Compound; Symmetry; Case; Method; Remark; (1−/0) thermodynamic transition level above the valence band edge [eV]; dε(0/-1)/dP, referenced to the VBM [meV/GPa]; ∂(E_CBM − ε(0/-1))/∂P [meV/GPa]; expt.
wurtzite GaN; P63mc; Mg on Ga's site, in its lowest form at each charge; DD-r2SCAN; not checked against measurements; 0.40; 1; 37; GaN (P63mc): defect level above the valence band = 170 meV (for Mg, acceptor, approximate)